DFT results

| compound | symmetry | theory | result |
|---|---|---|---|
| IrO₃ | Cmcm | HSE06+D3 | formation energy -0.07 eV per atom |
| La₄N₂Se₃ | C2/c | r2SCAN+rVV10 | lattice thermal conductivity in its worst direction at 300 K by the Boltzmann equation in r2SCAN 2.21 W/(m K); share of the lattice thermal conductivity that is tunnelling between modes in r2SCAN with dispersion forces at 300 K 8 %; mean width of the phonons, as a share of their frequency, in r2SCAN with dispersion forces at 300 K 1.4 %; ratio of the best direction's lattice thermal conductivity to the worst's at 300 K by the Boltzmann equation in r2SCAN 1.28; free path beyond which half of the heat is carried at 300 K by the Boltzmann equation in r2SCAN 25.9 nm; mean lattice thermal conductivity with one isotope of each element at 300 K by the Boltzmann equation in r2SCAN 2.57 W/(m K) |